{"formula": "bcc W Σ3 (112)[11̄0] coherent twin boundary with O at the boundary", "case": "interstitial solute, areal density 2.71 nm⁻²", "xc": "PBEsol + SOC + Landauer transport", "remark": "the same calculation in r2SCAN missed its lab check on pure metals' clean boundaries; may not be converged", "solute-induced increase in specific grain boundary resistance [fΩ m²]": 0.18, "AR [fΩ m²]": 1.37, "average probability of electron reflection [%]": 51.8, "Landauer conductance per unit area [×10¹⁵ S/m²]": 0.3764}
{"formula": "Ru at the Σ3 (111)[1-10] symmetric tilt grain boundary (coherent twin) in fcc Ir", "case": "substituting for Ir, 1.3 solute atoms per nm²", "xc": "r2SCAN + Landauer transport", "remark": "this method missed its lab check on pure metals' clean boundaries; the solute hardly binds there; the solute's site lies off the boundary plane; may not be converged", "solute-induced increase in specific grain boundary resistance [fΩ m²]": 0.004, "AR [fΩ m²]": 0.102, "average probability of electron reflection [%]": 16.2, "Landauer conductance per unit area [×10¹⁵ S/m²]": 1.589}
{"formula": "Mg at the Σ3 CSL twist boundary on the (110) plane of bcc Mo", "case": "substitutional at Mo site, 1.19 solute atoms/nm²", "xc": "LAK + Landauer transport", "remark": "the same calculation in r2SCAN missed its lab check on pure metals' clean boundaries; the solute hardly binds there; the solute's site lies off the boundary plane; may not be converged", "solute-induced increase in specific grain boundary resistance [fΩ m²]": 0.142, "AR [fΩ m²]": 0.934, "average probability of electron reflection [%]": 50.9, "Landauer conductance per unit area [×10¹⁵ S/m²]": 0.5456}
{"formula": "Ta on the Ru site at the Σ3 (111)[11̄0] symmetric tilt grain boundary of CsCl-type RuAl", "case": "boundary loaded with 3.24 solute atoms per nm²", "xc": "LAK + Landauer transport", "remark": "the same calculation in r2SCAN missed its lab check on pure metals' clean boundaries; may not be converged", "solute-induced increase in specific grain boundary resistance [fΩ m²]": 0.6, "AR [fΩ m²]": 2.13, "average probability of electron reflection [%]": 74.7, "Landauer conductance per unit area [×10¹⁵ S/m²]": 0.3510}
{"formula": "F solute at the Σ9 (114)[11̄0] STGB in fcc Cu", "case": "substitutional at Cu site, 3.69 solute atoms/nm²", "xc": "r2SCAN + Landauer transport", "remark": "this method missed its lab check on pure metals' clean boundaries; a lower structure may exist; the solute changed the boundary's structure; may not be converged", "solute-induced increase in specific grain boundary resistance [fΩ m²]": 0.283, "AR [fΩ m²]": 0.401, "average probability of electron reflection [%]": 31.2, "Landauer conductance per unit area [×10¹⁵ S/m²]": 0.7788}
{"formula": "Ru-decorated Σ5(001) twist GB in fcc-Rh", "case": "substitutional at Rh site, 2.77 solute atoms/nm²", "xc": "r2SCAN + Landauer transport", "remark": "this method missed its lab check on pure metals' clean boundaries; may not be converged", "solute-induced increase in specific grain boundary resistance [fΩ m²]": 0.030, "AR [fΩ m²]": 0.429, "average probability of electron reflection [%]": 50.5, "Landauer conductance per unit area [×10¹⁵ S/m²]": 1.178}
{"formula": "Si-decorated Σ3(111)/[11̄0] coherent twin GB in fcc-Al", "case": "substitutional at Al site, 7.24 solute atoms/nm²", "xc": "PBEsol + Landauer transport", "remark": "the same calculation in r2SCAN missed its lab check on pure metals' clean boundaries; the solute hardly binds there; the solute's site lies off the boundary plane; may not be converged", "solute-induced increase in specific grain boundary resistance [fΩ m²]": 0.073, "AR [fΩ m²]": 0.205, "average probability of electron reflection [%]": 23.2, "Landauer conductance per unit area [×10¹⁵ S/m²]": 1.132}
{"formula": "Mn-for-Sc substitution at the Σ11 (113)[11̄0] STGB of L1₂-ordered Al₃Sc", "case": "boundary loaded with 1.81 solute atoms per nm²", "xc": "PBEsol + Landauer transport", "remark": "the same calculation in r2SCAN missed its lab check on pure metals' clean boundaries; what a magnetic solute adds depends strongly on the functional; may not be converged", "solute-induced increase in specific grain boundary resistance [fΩ m²]": -0.030, "AR [fΩ m²]": 1.69, "average probability of electron reflection [%]": 49.3, "Landauer conductance per unit area [×10¹⁵ S/m²]": 0.2919}
{"formula": "W substituting for Si at the (101) twin boundary in MnP-type NiSi", "case": "0.99 solute atoms per nm²", "xc": "r2SCAN + Landauer transport", "remark": "this method missed its lab check on pure metals' clean boundaries; a lower structure may exist; may not be converged", "solute-induced increase in specific grain boundary resistance [fΩ m²]": 0.2, "AR [fΩ m²]": 1.88, "average probability of electron reflection [%]": 54.0, "Landauer conductance per unit area [×10¹⁵ S/m²]": 0.2871}
{"formula": "Ag substituting for Al at the (112)[1-10] symmetric tilt grain boundary in θ-CuAl2", "case": "1.21 solute atoms per nm²", "xc": "r2SCAN + Landauer transport", "remark": "this method missed its lab check on pure metals' clean boundaries; may include another fault beside the boundary; a lower structure may exist; may not be converged", "solute-induced increase in specific grain boundary resistance [fΩ m²]": 0.022, "AR [fΩ m²]": 0.610, "average probability of electron reflection [%]": 37.7, "Landauer conductance per unit area [×10¹⁵ S/m²]": 0.6188}
{"formula": "Mo on the Si site at the Σ5 (310)[001] symmetric tilt GB in CaF₂-type CoSi₂", "case": "boundary loaded with 1.12 solute atoms per nm²", "xc": "r2SCAN + Landauer transport", "remark": "this method missed its lab check on pure metals' clean boundaries; a lower structure may exist; may not be converged", "solute-induced increase in specific grain boundary resistance [fΩ m²]": 0.11, "AR [fΩ m²]": 2.46, "average probability of electron reflection [%]": 66.2, "Landauer conductance per unit area [×10¹⁵ S/m²]": 0.2689}